Computed values

| Crystal | Method | Remark | Interfacial work of separation [J/m2] |
|---|---|---|---|
| Σ13 (31-40)[0001] symmetric tilt grain boundary in hcp Ti | GGA-PBEsol | not checked against measurements; a lower structure may exist; the work of separation may be too high; may not be converged; the boundary is a wide layer; the boundary was relaxed in a higher electronic state | 4.20 |